Simulation summary

- amorphous InGaO_x (In/Ga = 1/2), O atom (bonded to 1 In and 2 Ga; 2.56 Å from the defect) at an O vacancy (charge +2; the missing O was bonded to 1 In and 2 Ga; nearest metals Ga at 1.8 Å, Ga at 2.2 Å, In at 2.7 Å, Ga at 3.5 Å and Ga at 3.5 Å): LAK on r2SCAN geometries (remark: such values missed their lab check; a learned potential made the glass; includes a lasting rearrangement of the glass) C_Q(¹⁷O) 5.71 MHz
- isolated Ru adatom on Pt(111): DFT (PBEsol) (remark: the same calculation in r2SCAN+rVV10 missed its lab check on barriers) adatom migration barrier for hopping in the most favourable direction 0.269 eV
- one Cu adatom on 6% biaxially tensile-strained free-standing monolayer 1H-MoS2 with two S vacancies, one on each face, as near as they can be: HSE06+rVV10 on r2SCAN+rVV10 geometries (remark: not checked against measurements; leaving the opening costs more; this method shows no barrier at that structure) penetration barrier through the sheet from the landing site -0.04 eV
- amorphous gallium zinc oxide (Ga:Zn = 5:1 in atomic ratio) with interstitial oxygen, at a site where it rests at charge 0 as a peroxide ion, with O bonded to Ga at 1.89 Å, and O bonded to Ga at 1.93 Å, Ga at 1.96 Å, Fermi level at the conduction band minimum, against ½O2: DD-PBE0 (remark: a learned potential made the glass; not checked against measurements, and a related check on crystals missed; one site in one model) E_f (q = 0) 0.94 eV, E_f (q = -2) -2.79 eV
- hydrogenated amorphous SiC with 42 atomic percent hydrogen (simulated as Si40C44H60), reaction Si-Si + H2O → Si-OH + H-Si of one molecule with one Si-Si bond, one representative reaction site, Si(a)–Si(b) = 2.4 Å, attacked Si(a) bonded to 1 H, 1 C, 2 Si, leaving Si(b) bonded to 3 C, 1 Si, ∠Si(a)–Si(b)–X = 89°, 111°, 119°: r2SCAN+rVV10 (remark: the glass is a bond-switching model) ZPVE contribution to the reactant-complex energy (w.r.t. the infinitely separated molecule and glass) 0.07 eV, ZPE of the transition state minus that of the free gas and the empty glass 0.01 eV, ΔZPE of reaction (vs. free molecule + bare glass) 0.06 eV
- GaAs(110) (clean surface), Si atom (in C3H9Si; bonded to 3 C, and to As of the surface) of the adsorbed product of the step SiMe3(NMe2) → SiMe3* + NMe2*, θ = 0.74 nm⁻²: HSE06 ΔSCF on r2SCAN+rVV10 geometries (remark: not checked against measurements; the product may have lower forms) Si 2p3/2 BE shift relative to gas-phase TMSDMA (Si bonded to N and 3 C) -0.70 eV
- hydroxylated monoclinic ZrO2 (-111) surface with a bridging OH density of 4.5 nm⁻², reaction HfCp2Cl2 → Hf(C5H5)2Cl* + Cl* (HfCp2Cl2 = dichlorobis(cyclopentadienyl)hafnium), supercell area of 1.33 nm²: r2SCAN+rVV10 (remark: not checked against measurements) energy change from isolated reactants to adsorbed products, surface annealed -1.95 eV
- orthorhombic Hf0.5Zr0.5O2(100) on amorphous SiO2, O atom (bonded to 2 Zr at 2.04 to 2.16 Å and 1 Hf at 2.07 Å; 2.4 Å from the defect's centre; 2.9 Å into the orthorhombic Hf0.5Zr0.5O2 from the interface) at an O vacancy (charge 0; 1.8 Å into the orthorhombic Hf0.5Zr0.5O2 from the interface) in a stack: r2SCAN ΔSCF on HSE06 geometries (remark: atoms' shifts narrowly missed their lab check; one small model of the interface; the alloy is an ordered stand-in) core-level O 1s binding-energy shift (relative to the mean line inside the orthorhombic Hf0.5Zr0.5O2 without the defect) -0.32 eV